Simulation summary

Si (silicon), sulfur–carbon complex (S_Si–C_i), charge +1, spin 1/2, about Cs symmetry, nucleus: S with 1 C at 1.74 Å and 2 Si at 2.26 Å, part of the defect, 1.74 Å from the atom with the most spin by hybrid DFT (HSE06) (remark: the isotropic part lacks core polarization) → ³³S A-tensor eigenvalue with the smallest absolute value -6.40 MHz, ³³S A-tensor eigenvalue with the middle absolute value -7.48 MHz, ³³S A-tensor eigenvalue with the largest absolute value -10.2 MHz
V_O near the SiO2/Si(001) interface, model 2, 1.4 Å into the Si from interface 1, total charge 0, reaction: Si-Si + HF → Si-F + H-Si by hybrid DFT (HSE06) (remark: one path at one site in one model; may include a change elsewhere in the stack; not checked against measurements) → Ea (forward) 1.61 eV, barrier height for the reverse reaction 1.91 eV, reaction energy -0.30 eV
thermal CoSi ALD with the precursor [Co(acac)3] pulsed before the co-reactant SiH3CH3 on the mixed Co–Si termination of CoSi(100), doses: 10 Pa for 2 s then 100 Pa for 10 s, with 5 s purges, acac: acetylacetonate by a mean-field microkinetic model on optB88-vdW//rev-vdW-DF2 (worse than guessing on published processes) (remark: this model missed its lab check; the model has no sink for the precursor's carbon, so any that stays limits growth; no growth of CoSi, with solid SiO2 favoured; that may be false, as this functional puts deposition too far uphill) → net areal density of Co atoms added per cycle at 200 °C 0.00 atoms/nm², net areal density of Si atoms added per cycle at 200 °C 0.00 atoms/nm²
methylated a-SiO2 slab modeling SiOCH, bearing 2.8 Si-CH3 groups and 1.4 OH groups per nm², reaction O-H* + SiMe2Cl2 → O-SiMe2Cl* + HCl (SiMe2Cl2 = dichlorodimethylsilane), supercell area of 1.45 nm² by ωB97M-V//r2SCAN+rVV10 with a CCSD(T) cluster correction (remark: r2SCAN+rVV10 missed its lab check on barriers; one patch of a glass that a learned potential made; the slab may have a lower form) → energy of the transition state with respect to the separated reactants 0.55 eV